First-principles data

[SevenNet-0 (machine-learned potential)] PdSb₃ [Im3̄]: bulk elastic modulus = 64 GPa
[PBE+D3] rock-salt AgCl: bulk elastic modulus = 49 GPa [measured: bulk modulus 44.1 GPa]
[MACE-MPA-0 (machine-learned potential)] PbCuTe2 [P4/mmm]: bulk elastic modulus = 44 GPa
[DFT-PBEsol] ThNiSn [F-43m]: bulk elastic modulus = 110 GPa
[DFT-PBEsol] B2AsSb [P3m1]: bulk elastic modulus = 119 GPa
[vdW-DF-cx] ScBe₅ [P6/mmm]: bulk elastic modulus = 112 GPa
[PET-MAD-S 1.6 (machine-learned potential)] Ga₃NAs₂ [P3m1]: bulk elastic modulus = 85 GPa
[PET-OMat-S (machine-learned potential)] Ga₂Mn₆CN [P4/mmm]: bulk elastic modulus = 157 GPa
[DFT-PBE] LiAgH2 [Pmn21]: bulk elastic modulus = 44 GPa
[MACE-MPA-0 (machine-learned potential)] In3As2Sb [Cm], Cm order with 44% unlike pairs: bulk elastic modulus = 46 GPa
[DFT-PBE] L12 Zn₃Nb [Pm3̄m]: bulk elastic modulus = 123 GPa
[DFT-PBEsol] cubic TiBaO₃: bulk elastic modulus = 179 GPa [measured: bulk modulus 200 GPa (cubic perovskite)]